First-principles data

crystal & system & functional & remark & result \\
\hline
non-crystalline SiO$_{2}$ with 4.1 surface OH groups per square nanometer & inhibitor layer of (3-aminopropyl)triethoxysilane (bound by APTES + H* → SiC7H18NO2* + C2H6O), 1.45 nm² of surface per supercell & rev-vdW-DF2//r2SCAN+rVV10 & r2SCAN+rVV10 missed its lab check on layers' densities and losses; one patch of a glass that a learned potential made; the slab has a lower form & saturation coverage (until sites run out or further molecules gain over 0.6 eV less than the first) 1.4 molecules per nm² \\
bare Cu(110) & inhibitor layer of butanethiol (bound by BuSH → C4H9S* + ½ H2), 1.08 nm² cell & optB88-vdW//r2SCAN+rVV10 & r2SCAN+rVV10 missed its lab check on layers' densities and losses & saturation coverage (until sites run out or further molecules gain over 1.4 eV less than the first) 5.6 molecules per nm² \\
bare Ru(0001) & inhibitor layer of hexafluoroacetylacetone (enol) (bound by Hhfac → C5HO2F6* + ½ H2), 1.57 nm² cell & r2SCAN+rVV10 & this method missed its lab check on layers' densities and losses & saturation coverage (until sites run out or further molecules gain over 2.0 eV less than the first) 2.5 molecules per nm² \\
W (110), bare & inhibitor layer of aniline (bound by aniline → C6H6N* + ½ H2), 1.48 nm² of surface per supercell & rev-vdW-DF2//r2SCAN+rVV10 & r2SCAN+rVV10 missed its lab check on layers' densities and losses; the full layer's count is a toss-up & saturation coverage (until sites run out or further molecules gain over 2.0 eV less than the first) 2.7 molecules per nm² \\
bare Mo(110) & inhibitor layer of 2,2,6,6-tetramethyl-3,5-heptanedione (enol) (bound by Hthd → C11H19O2* + ½ H2), 1.54 nm² cell & RPBE//r2SCAN+rVV10 & r2SCAN+rVV10 missed its lab check on layers' densities and losses & saturation coverage (until sites run out or further molecules gain over 2.0 eV less than the first) 1.3 molecules per nm² \\
bare TiN(100) & inhibitor layer of 1,2-ethanedithiol (bound by ethanedithiol → C2H5S2* + ½ H2), 1.78 nm² cell & r2SCAN+rVV10 & this method missed its lab check on layers' densities and losses & saturation coverage (until sites run out or further molecules gain over 0.9 eV less than the first) 3.4 molecules per nm² \\
non-crystalline HfO$_{2}$ with 6.7 surface OH groups per square nanometer & inhibitor layer of 1,2-ethanedithiol (bound by ethanedithiol + OH* → C2H5S2* + H2O), 1.19 nm² of surface per supercell & rev-vdW-DF2//r2SCAN+rVV10 & r2SCAN+rVV10 missed its lab check on layers' densities and losses; one patch of a glass that a learned potential made; the full layer is unfavourable at 200 °C and 100 Pa & saturation coverage (until sites run out or further molecules gain over 0.7 eV less than the first) 3.3 molecules per nm² \\